r²SCAN gives the (0 1 0) surface of orthorhombic FeB4 (7.9 Å thick film) a magnetization M of 0.11 μB per atom.
rVV10 predicts that SnMgTiTe4 (R3m, no. 160) has a magnetization M of 0.05 μB per atom.
LDA predicts that α-MnSO4 has a magnetization M of 0.83 μB per atom.
PBEsol predicts that the (001) surface of CoNi4 (C2/m) (10.5 Å film) has a magnetization M of 0.86 μB per atom.
HSE06 predicts that a sheet of α-TiCl3 (R-3) (1 layer) has a magnetization M of 0.25 μB per atom.
PBEsol gives the (1 1 0) surface of CoPtPdNi (P4mm, no. 99) (7.5 Å thick film) a magnetization M of 0.80 μB per atom.
LDA gives YNi5 (P6/mmm) a magnetization M of 0.24 μB per atom.
PBEsol gives the (0001) surface of LiFe6Ge4 (R-3m) (19.2 Å film) (remark: doubtful) a magnetization M of 0.93 μB per atom.
MS2 gives Ru9Hg3BC2 (P-3m1, no. 164) a magnetization M of 0.37 μB per atom.
r²SCAN predicts that a (010) slab of Fe2Co (~8 Å thick ({110} of the parent cubic lattice), outermost Fe replaced by Mn) has a magnetization M of 2.74 μB per atom.
PW91 predicts that a (110) slab of CoTi (≈8 Å thick, Ti → Mn substitution at the outermost Ti sites) has a magnetization M of 1.18 μB per atom.
PBE predicts that a (001) film of CoPd (about 9 Å thick ({311} on the underlying cubic axes)) has a magnetization M of 1.13 μB per atom.
HSEsol gives a 2D form of MnFeP2S6 (C2, no. 5) (2L) a magnetization M of 0.90 μB per atom.
PBEsol gives the (0 1 0) surface of Fe3Ni (Cmmm, no. 65) (7.8 Å thick film) a magnetization M of 2.11 μB per atom.
LDA gives NiAs-type CrTe (P6_3/mmc, no. 194) a magnetization M of 1.83 μB per atom. In the lab, it shows a saturation moment per atom of 1.25 μB (0 K).
PBEsol predicts that Fe2CoNiB2 (Fmm2) has a magnetization M of 0.73 μB per atom.
HSE03 predicts that a (010) slab of TiSi (≈7 Å thick, Si → Cu substitution at the outermost Si sites) has a magnetization M of 0.43 μB per atom.
PBE gives alpha-Sr2CrO4 (I4/mmm) a magnetization M of 0.29 μB per atom.
PBEsol gives the (1 0 0) surface of TaMnSi4 (C2/m, no. 12) (15.6 Å thick film) a magnetization M of 0.20 μB per atom.
PW91 predicts that ZnMn2S4 (Fd-3m, no. 227) has a magnetization M of 0.61 μB per atom.
PBEsol gives the (1 1 0) surface of TiVN2 (P4/mmm, no. 123) (6.2 Å thick film) a magnetization M of 0.13 μB per atom.
PBEsol gives a 2D form of NiSnBr6 (R3, no. 146) (layer count 1) a magnetization M of 0.25 μB per atom.
PBE gives CoSnO3 (R32, no. 155) a magnetization M of 0.60 μB per atom.
PBEsol gives the (1 0 0) surface of HfVO4 (Cmmm, no. 65) (9.8 Å thick film) a magnetization M of 0.17 μB per atom.
PBEsol gives a (001) slab of CoFe (~8 Å thick ({110} of the parent cubic lattice), outermost Fe replaced by Cu) a magnetization M of 1.48 μB per atom.
PBEsol predicts that the (1 0 0) surface of C38-type MnAlGe (3.8 Å thick film) has a magnetization M of 0.96 μB per atom.
PBE gives the (100) surface of Fe2CoNi (Imm2) (6.2 Å film) a magnetization M of 2.00 μB per atom.
PBE gives the (0 0 1) surface of marcasite-type CrSb2 (4.7 Å thick film) (remark: not the ground state) a magnetization M of 1.15 μB per atom.
PBE predicts that a (101) slab of BaFe2As2 (≈8 Å thick, As → P substitution at the outermost As sites) (remark: doubtful: the cells may be in different spin or electronic states, so their differences needn't come from the stated change) has a magnetization M of 0.34 μB per atom.
LDA gives the (0 0 1) surface of B20 MnSi (6.7 Å thick film) a magnetization M of 0.82 μB per atom.
LDA predicts that Sr2ZrRuO6 (I4/m, no. 87) has a magnetization M of 0.19 μB per atom.
r²SCAN gives the (0 0 1) surface of naquite (FeSi) (4.4 Å thick film) a magnetization M of 1.08 μB per atom.